Calculated properties

- MoSTe, W substituting for Mo (8-fold site) in a sheet, 1 in 12: DFT (r2SCAN) VBM depth below vacuum 5.3 eV
- BeHgZnS3 (No. 44), (100) slab, film thickness 7.4 Å: OFR2 VBM depth below vacuum 5.4 eV